Computed values

* Na3TaS4 (I-42m), (100) surface, 15.4 Å film: DFT (PBEsol) ionization potential 5.46 eV
* Cs2IrFCl5 (I4mm), (100) surface, 7.1 Å film: r²SCAN+D3(BJ) ionization potential 6.10 eV
* NiAs-type barium oxide (11-20) (P63/mmc, #194), d_slab = 11.2 Å: DFT (r2SCAN) ionization potential 2.06 eV; vs experiment: BaO (Fm-3m): ionisation energy 5 eV (photoemission threshold)
* Al2PAs (100) (Pca21, #29), d_slab = 6.8 Å: DFT-LDA ionization potential 5.85 eV
* chalcopyrite SnMgSb2 (110), d_slab = 4.6 Å: DFT (r2SCAN) ionization potential 5.32 eV
* Zn4CdS4Se (100) (I-4m2, #119), d_slab = 7.8 Å: DFT (r2SCAN) ionization potential 6.11 eV
* SiN2 (Pa-3), (110) surface, 7.9 Å film: DFT-LDA ionization potential 5.79 eV
* ScBiS2 (C2/c), (010) surface, 7.3 Å film: DFT (r2SCAN) ionization potential 4.20 eV
* SrZrO3 (strontium zirconate) (C2/c, #15), (010) face, d_slab = 10.0 Å: r²SCAN+D3(BJ) ionization potential 4.73 eV
* ZnLiFrPo2 (100) (I-4m2, #119), d_slab = 4.6 Å: DFT (PBEsol) ionization potential 4.41 eV
* InSc2N3 (001) (Cmcm, #63), d_slab = 6.8 Å: r²SCAN+D3(BJ)-ATM ionization potential 4.25 eV
* CeCs2I6 (111) (Fm-3m, #225), d_slab = 13.6 Å: HSEsol ionization potential 6.42 eV
* Cu2CaGeSe4 (100) (I-42m, #121), d_slab = 9.1 Å: DFT (PBEsol) ionization potential 4.76 eV
* TlInF3 (C2/m), (010) surface, 4.4 Å film: HISS ionization potential 7.50 eV
* Cs2SnCl4Br2 (I4/mmm), (100) surface, 7.5 Å film: DFT (r2SCAN) ionization potential 7.22 eV
* Cd3MgSTe3 (11-20) (R3m, #160), d_slab = 4.5 Å: hybrid DFT (HSE06) ionization potential 6.21 eV